compound; space group; case; theory; substitution energy [eV]
CuSbTe; No. 198; S replacing Te (STe), 1 in 8; r2SCAN meta-GGA; -0.2